{"formula": "tetragonal GaNiAu2", "sg": "P4/mmm, tetragonal", "xc": "DFT-HSE06", "bulk elastic modulus [GPa]": 152}